With Eliashberg theory (on r2SCAN's linear response, with PBEsol's spin-orbit correction), we obtain for Y4GeTe3 [Pm-3m] (spin-orbit: if heavy) a superconducting critical temperature T_c from the isotropic Eliashberg equations of 0.0 K, a superconducting transition temperature from anisotropic Eliashberg theory in r2SCAN, including any correction for spin-orbit coupling of 0.0 K, an electron-phonon coupling constant λ of 0.35, an α²F-weighted log-average phonon energy from r2SCAN, including any correction for SOC of 12.7 meV, a γ (r2SCAN, with SOC correction if any) of 8.55 mJ/(mol K²) and a product λ⟨ω²⟩ of EPC constant and mean square phonon frequency in r2SCAN, with any SOC correction of 71 meV². Calculations on cubic Pr12Ni6Ge [Im-3] with isotropic Eliashberg theory in PBEsol yield a superconducting critical temperature T_c from the isotropic Eliashberg equations of 4.0 K.